Simulation summary

Formula  Method  Remark  Distance to the nearest Ru atom (at the easiest hop's saddle) [Å]  Height above the clean surface's outermost atom (at the easiest hop's saddle) [Å]  Bader charge (at the easiest hop's saddle) [e]  Magnitude of its Hirshfeld spin moment (at the easiest hop's saddle) [μB]
a single Ru adatom on Ru(0001) with Pd in a quarter of its top layer  r2SCAN+rVV10  the added element's arrangement is assumed  2.33  1.85  0.16  2.49